{"formula": "Ta5TiCN5", "sg": "P3m1", "xc": "DFT-PBEsol", "electron-phonon resistivity at 300 K [micro-ohm cm]": 24.4}